DFT results

We ran HSE06 + SOC on electrons in Ag2CdSiTe2Se2 (C2) and found that its (PF/τ)_max (300 K, abs(S) ≥ 100 μV/K) is 1.4 ×10¹⁰ W/(m K² s), its (PF/τ)_max (600 K, abs(S) ≥ 100 μV/K) is 3.9 ×10¹⁰ W/(m K² s) and its (PF/τ)_max (900 K, abs(S) ≥ 100 μV/K) is 16 ×10¹⁰ W/(m K² s).